Calculated properties

compound; symmetry; method; result
CsK2BiF6; Cmmm; DFT-HSE06; net magnetization 0.00 μB per atom
orthorhombic CoThY3C3; No. 44; the learned potential PET-OMATPES, at its own relaxed structure and not DFT's; "equilibrium volume predicted by a machine-learned interatomic potential 18.59 Å3/atom; MLIP formation energy (MLIP-relaxed structures) -0.379 eV atom⁻¹; energy relative to competing phases from a machine-learning potential at its own optimized geometries 31 meV atom⁻¹"